DFT results

olivine iron(III) phosphate in No. 62 by r2SCAN+U => V_avg (vs. Li, lower cutoff 1.5 V) 2.71 V, lithium storage capacity with a lower cutoff voltage of 1.5 V 533 mAh/g, volume change on Li uptake down to 1.5 V 28 %, maximum relative contribution of iron reduction to the capacity 100 %
orthorhombic F6 Fe1 Zr1 in No. 71 by r2SCAN+U => V_avg (vs. Li, lower cutoff 1.5 V) 2.72 V, lithium storage capacity with a lower cutoff voltage of 1.5 V 205 mAh/g, volume change on Li uptake down to 1.5 V -21 %
trigonal Cl6 K1 Na1 Pb1 in No. 163 by r2SCAN+rVV10 => V_avg (vs. Li, lower cutoff 1.5 V) 3.05 V, lithium storage capacity with a lower cutoff voltage of 1.5 V 222 mAh/g, volume change on Li uptake down to 1.5 V -1 %
monoclinic Cu1 F8 V1 in No. 12, metal: Li, role: cathode by r2SCAN+U => V_avg (vs. Li, lower cutoff 1.5 V) 3.44 V, lithium storage capacity with a lower cutoff voltage of 1.5 V 805 mAh/g, volume change on Li uptake down to 1.5 V 7 %